formula; symmetry; system; functional; remark; result
GaN; -; iron–calcium complex (Fe_{Ga}–Ca_{Ga}), charge 0, spin 2, about Cs symmetry, nucleus: Ga with 4 N at 1.94 to 1.98 Å, 3.17 Å from the atom with the most spin; DD-PBE0 on HSE06 geometries; the isotropic part lacks core polarization; "isotropic hyperfine parameter a(⁶⁹Ga) 9.79 MHz; ⁶⁹Ga anisotropic hyperfine parameter b (A∥ = a + 2b) 1.20 MHz"
ordered Mg0.5Zn0.5Se; P-4m2; iron in an interstitial position (Fe_{i}), ordered alloy, under the most favorable growth conditions for the defect, Δμ_Fe = 0 eV relative to the elemental phase; r²SCAN+rVV10 with HSE06 band edges; "a lower state may be missing; an unsure finite-size correction; not checked against measurements"; E_f(q = +3, EF = E_VBM) -0.72 eV